Simulation summary

Task: estimate the r2SCAN+rVV10//rev-vdW-DF2 result for adsorbed CH on Rh(111) with preadsorbed I at 4.0 atoms/nm² (lateral cell area: 1.01 nm²) (remark: the same calculation in rev-vdW-DF2 missed its lab check on clean surfaces; the slab's lower magnetic state isn't used).
Answer: formation energy (against CH4(g) and H2(g)) 0.93 eV and change in adsorption energy from the clean surface (positive if weaker) 0.33 eV

Q: What does DD-PBE0 give for O interstitial in 5:1:3 (In:Ga:Zn) amorphous In-Ga-Zn oxide (Fermi level at the CBM, chemical potential set by ½O₂, site forming a peroxide-type O–O dimer in the 0 charge state, one atom with bond lengths of 2.03 Å to Zn and 2.18 and 2.65 Å to In, the other 2.10 and 2.16 Å to In) (remark: a learned potential made the glass; not checked against measurements, and a related check on crystals missed; one site in one model)?
A: The formation energy (charge 0) is 1.14 eV and the formation energy (charge -2) is -0.81 eV.

Task: estimate the DFT-HSE06 result for O_i in low-density a-InGaZnO₄ (ρ = 5.53 g/cm³) (at a site where it rests at charge 0 as a peroxide ion, with O bonded to Zn at 1.89 Å, In at 2.10 Å, and O bonded to Ga at 1.88 Å, Zn at 2.13 Å, Fermi level at the conduction band minimum, against ½O2) (remark: a learned potential made the glass; not checked against measurements, and a related check on crystals missed; one site in one model; includes a lasting rearrangement of the glass).
Answer: formation energy (charge -2) -0.62 eV

Task: estimate the rev-vdW-DF2 result for Ni(cyclo[C(CHCH3)CHCHCHCH]) adsorbed on Ni(111) (remark: this method missed its lab check).
Answer: formation energy (against Ni(s), CH4(g) and H2(g)) 6.59 eV

Q: What does r2SCAN+rVV10//rev-vdW-DF2 give for Ti(HI)NI₂ adsorbed on the N/Ti-terminated TiN(100) surface (remark: the same calculation in rev-vdW-DF2 missed its lab check; a bond is so stretched that an adsorbate may be little more than its pieces)?
A: The formation energy (against Ti(s), HI(g), NH3(g) and H2(g)) is -5.68 eV.

Task: estimate the r2SCAN+rVV10//rev-vdW-DF2 result for Ir(PF₃)₂/Ir(111) (remark: the same calculation in rev-vdW-DF2 missed its lab check).
Answer: formation energy (against Ir(s), HF(g), PH3(g) and H2(g)) -5.70 eV

Task: estimate the r2SCAN+rVV10//rev-vdW-DF2 result for NiCp adsorbed on Al/Ni-terminated NiAl(110) precovered with 0.6 Ni(Cp) per nm² (1.64 nm² cell) (remark: the same calculation in rev-vdW-DF2 missed its lab check on clean surfaces).
Answer: formation energy (against Ni(s), CH4(g) and H2(g)) 5.68 eV

Task: estimate the r2SCAN+rVV10//rev-vdW-DF2 result for adsorbed CHCHCHCH on Al-terminated θ-CuAl₂(001) (remark: the same calculation in rev-vdW-DF2 missed its lab check).
Answer: formation energy (against CH4(g) and H2(g)) 4.82 eV

Task: estimate the DFT-r2SCAN result for a Si vacancy near the heterointerface of Si₀.₅Ge₀.₅ coherently grown on Si(001) (2.1 Å into the Si0.5Ge0.5 from interface 1, at a site bonded to 2 Ge + 2 Si, Fermi level at the VBM of Si0.5Ge0.5, against Si) (remark: one site in one model; not checked against measurements).
Answer: formation energy (charge -1) 3.28 eV and formation energy (charge -2) 3.48 eV

Q: What does HSE06 (relaxed in HSE06) give for the nitrogen-on-oxygen substitutional defect in In₂O₃ (amorphous) (fourfold oxygen site, In–O bonds of 2.12, 2.15, 2.17 and 2.47 Å before substitution, εF at the CBM, ½N₂ and ½O₂ as references) (remark: a learned potential made the glass; not checked against measurements, and a related check on crystals missed; one site in one model; includes a lasting rearrangement of the glass)?
A: The formation energy (charge +1) is 4.43 eV.

Q: What does RPBE//rev-vdW-DF2 give for Mo(NH)F₆ on Mo/N-terminated β-Mo₂N(001) (remark: the same calculation in rev-vdW-DF2 missed its lab check; some starts fell apart, so it may be short-lived)?
A: The formation energy (against Mo(s), HF(g), NH3(g) and H2(g)) is -3.14 eV.

Task: estimate the HISS result for interstitial O near the interface of amorphous Al2O3 on amorphous InGaZn4O7 (2.3 Å into the amorphous Al2O3 from interface 2, bonded to 3 Al at charge 0, bonded to 3 Al at charge -2, Fermi level at the VBM of amorphous InGaZn4O7, against O2 molecules) (remark: one site in one model; the defect moves or rebonds away from this site; not checked against measurements).
Answer: formation energy (charge 0) 0.59 eV

Q: What does DFT-r2SCAN give for F on O's site in amorphous In-Ga oxide (In:Ga = 3:1) (at an O site originally bonded to Ga at 1.93 Å, In at 2.14 Å, In at 2.16 Å, In at 2.27 Å, Fermi level at the conduction band minimum, against ½F2 and ½O2) (remark: a learned potential made the glass; not checked against measurements; one site in one model)?
A: The formation energy (charge +1) is -0.99 eV.

Q: What does DFT-r2SCAN give for fluorine substituting for oxygen in amorphous gallium zinc oxide with Ga:Zn = 1:1 (O site with Ga–O = 1.80 Å and Zn–O = 1.85, 1.96 Å before defect formation, EF = E_CBM, chemical potentials from ½F₂ and ½O₂) (remark: a learned potential made the glass; not checked against measurements; one site in one model; includes a lasting rearrangement of the glass)?
A: The formation energy (charge +1) is -0.38 eV.

Q: What does optB88-vdW//rev-vdW-DF2 give for adsorbed H atom on NH-precovered Ru(0001), NH precoverage 9.8 × 10¹⁴ cm⁻² (lateral cell area: 1.02 nm²) (remark: the same calculation in rev-vdW-DF2 missed its lab check on clean surfaces)?
A: The formation energy (against H2(g)) is -0.11 eV and the change in adsorption energy from the clean surface (positive if weaker) is 0.45 eV.

Task: estimate the RPBE//rev-vdW-DF2 result for CHCHCHCHCHCH/Cu(111) (remark: the same calculation in rev-vdW-DF2 missed its lab check).
Answer: formation energy (against CH4(g) and H2(g)) 10.00 eV

Q: What does r2SCAN+rVV10//rev-vdW-DF2 give for Co(CH3NC(CH2)NCH3)(Me-amd) adsorbed on Si-terminated CoSi2(111) (Me-amd: N,N'-dimethylacetamidinate) (remark: the same calculation in rev-vdW-DF2 missed its lab check)?
A: The formation energy (against Co(s), CH4(g), NH3(g) and H2(g)) is 7.65 eV.

Task: estimate the optB88-vdW//rev-vdW-DF2 result for Al(N(CH₃)₂)F bound to the Al termination of Al₃Ti(110) (remark: the same calculation in rev-vdW-DF2 missed its lab check).
Answer: formation energy (against Al(s), CH4(g), NH3(g), HF(g) and H2(g)) -1.70 eV

Q: What does rev-vdW-DF2 give for Rh(cyclo[CCHCHCHCH])(CO)2 adsorbed on Al/Rh-terminated RhAl(110) (remark: this method missed its lab check)?
A: The formation energy (against Rh(s), CH4(g), H2O(g) and H2(g)) is 7.92 eV.

Task: estimate the optB88-vdW//rev-vdW-DF2 result for the SiClI₂–ScSi(010) adsorption system (scandium/silicon surface termination, Miller indices in the c < a < b setting) (remark: the same calculation in rev-vdW-DF2 missed its lab check; the program warned about an electronic state).
Answer: formation energy (against HCl(g), SiH4(g), HI(g) and H2(g)) -5.17 eV

Task: estimate the optB88-vdW//rev-vdW-DF2 result for the cyclic adsorbate cyclo[CCCHCHCH] on a Mo(111) slab (remark: the same calculation in rev-vdW-DF2 missed its lab check).
Answer: formation energy (against CH4(g) and H2(g)) 4.12 eV

Task: estimate the RPBE//rev-vdW-DF2 result for Mo(PF3)3 adsorbed on Si-terminated hexagonal MoSi2(10-11) (remark: the same calculation in rev-vdW-DF2 missed its lab check).
Answer: formation energy (against Mo(s), HF(g), PH3(g) and H2(g)) -4.59 eV

Q: What does HSE06 (relaxed in HSE06) give for the O-site N dopant in amorphous InGaZnO (In/Ga/Zn = 2/2/1) (O site with Ga–O = 1.89 Å and In–O = 2.08, 2.09 Å before defect formation, EF = E_CBM, chemical potentials from ½N₂ and ½O₂) (remark: a learned potential made the glass; not checked against measurements, and a related check on crystals missed; one site in one model)?
A: The formation energy (charge +1) is 4.59 eV, the formation energy (charge 0) is 4.54 eV and the formation energy (charge -1) is 3.34 eV.

Q: What does HISS give for interstitial F in amorphous In-Ga-Zn oxide (In:Ga:Zn = 1:2:1) (at a site where it rests at charge -1 as a fluoride ion, with F bonded to Ga at 1.91 Å, Fermi level at the conduction band minimum, against ½F2) (remark: a learned potential made the glass; not checked against measurements; one site in one model)?
A: The formation energy (charge -1) is -3.80 eV.